{"formula": "Eu₄O₄SeS", "sg": "C2/m", "xc": "DFT-PBEsol", "energy of mixing from Eu2O2S and Eu2O2Se in the P-3m1 structure [meV/atom]": 5.905, "Poisson's ratio (Hill average)": 0.284, "longitudinal speed of sound in a polycrystal [km/s]": 4.679, "transverse speed of sound in a polycrystal [km/s]": 2.570, "elastic Debye temperature [K]": 328.8}